Simulation summary

Q: What does DFT-r2SCAN give for WCo3Al2 in P4/mmm (ε_biax = +1.5% in the (001) plane, all other strains zero) (remark: without LO-TO splitting)?
A: The highest zone-center phonon is 389 cm⁻¹.

Task: estimate the DD-RSH-CAM result for CsRb2InI6 in R3 (at the lattice parameters of CsRb2YI6).
Answer: calculated band gap 4.28 eV

Task: estimate the DFT-HSE06 result for Pb3CdSn2S6 in Amm2.
Answer: formation energy -0.50 eV per atom

Task: estimate the DFT-PBEsol result for Ta2NbWRu2 in Cmmm.
Answer: formation energy -0.26 eV per atom